DFT results

formula; case; functional; remark; result
fluorinated monoclinic HfO2(001), with 7.6 bridging F per nm²; "surface O atom (bonded to 2 Hf, and to O of the adsorbate; level with the adsorbate-free surface's top heavy atom) beside adsorbed atomic O, coverage 0.95 per nm²"; r²SCAN+rVV10; "one of several forms of this termination; the surface is metastable, as it has a lower form"; "shortest O-Hf bond distance 2.03 Å; O-Hf bond length (max) 2.25 Å; d(O_surf–O_ads) 1.49 Å"
β-Si3N4(0001) with NH2 and NH coverages of 6.0 and 6.0 nm⁻²; etch step (*N)2(*NH)SiCl + HCl(g) → (*N)(*NH)SiCl2 + *NH (HCl breaking the Si-N back bond (to *N)), computational cell spanning 1.50 nm² in the surface plane; RPBE//r²SCAN+rVV10; "not checked against measurements; a proton is already shared or passed in the adsorbed state"; adsorption energy E_ads before reaction (negative = exothermic) -0.61 eV
Mo(100) + 7.6 Br/nm² (adsorbed on the bare surface); simulation cell with a 0.79 nm² cross-section parallel to the surface; r²SCAN+rVV10; r2SCAN+rVV10's magnetism here may be an artefact; "average Bader charge, before surface modification, on surface Mo atoms that receive 2 added Br -0.10 e; mean Bader charge of surface Mo bonded to 2 added Br, after modification 0.30 e; initial mean bond distance to back-bonded Mo neighbours, intact bonds, for surface Mo that takes up 2 added Br 2.713 Å; average backbond length to Mo after the modification for surface Mo bound to 2 of the added Br (intact backbonds only) 2.812 Å"
(101)-oriented α-cristobalite SiO2 with a single-silanol surface concentration of 4.9 × 10¹⁴ cm⁻²; "surface O atom (bonded to Si, and to Sb of the adsorbate; 0.4 Å below the adsorbate-free surface's top heavy atom) beside the adsorbed product of the step O-H* + SbCl3 → O-SbCl2* + HCl, surface coverage 0.61 nm⁻²"; r²SCAN ΔSCF on r²SCAN+rVV10 geometries; "its lab check passed, but had no case like this; the product may have lower forms"; ΔBE_initial(O 1s) vs. substrate peak -0.26 eV